DFT results

crystal	space group	method	result
intermetallic NbMnNi6	P4/mmm	r²SCAN	modulus of rigidity (G) 98.8 GPa; Young's modulus E 255 GPa; Poisson ratio (ν) 0.29; ρ 8.92 g cm⁻³; incompressibility K 204 GPa; universal elastic anisotropy index 0.62
MnAlTeO6	C2/c	r2SCAN+U	absolute value of the nuclear quadrupole coupling constant of aluminum 7.15 MHz; highest-frequency Al NQR line 2.09 MHz; EFG tensor eigenvalue Vzz for Te 9.32 ×10²¹ V/m²; asymmetry parameter η of the Te EFG tensor 0.16